LaY3Al2 (space group Pmc21) / r2SCAN meta-GGA / bulk elastic modulus: 51 GPa